| Formula | Space group | Functional | Mean distance from Ta to its 12 nearest neighbours [Å] |
|---|---|---|---|
| monoclinic Ga₉Ta₂Zr | C2/m | PBEsol | 2.832 |